First-principles data

| Compound | Case | Theory | Remark | Result |
|---|---|---|---|---|
| a 6-layer stack of MoS2 in AbA BcB AbA CaC BcB CaC stacking | sites lettered from the bottom, anions in capitals | r2SCAN+rVV10 | not checked against measurements | share of the valence band maximum on layer 6 from the bottom 0.00 %; conduction band minimum relative to the vacuum above (at K) -4.442 eV; share of the conduction band minimum on layer 1 from the bottom 0.00 %; share of the conduction band minimum on layer 2 from the bottom 0.00 %; share of the conduction band minimum on layer 3 from the bottom 0.00 %; share of the conduction band minimum on layer 4 from the bottom 0.00 % |
| 6L WSe$_{2}$ (AbA/CaC/AbA/BcB/CaC/AbA) | stacking listed bottom to top, anions in uppercase | rev-vdW-DF2 with spin-orbit coupling | not checked against measurements | share of the valence band maximum on layer 6 from the bottom 99 %; conduction band minimum relative to the vacuum above (at 0.56 of the way from Γ to K) -4.290 eV; share of the conduction band minimum on layer 1 from the bottom 14 %; share of the conduction band minimum on layer 2 from the bottom 40 %; share of the conduction band minimum on layer 3 from the bottom 30 %; share of the conduction band minimum on layer 4 from the bottom 12 % |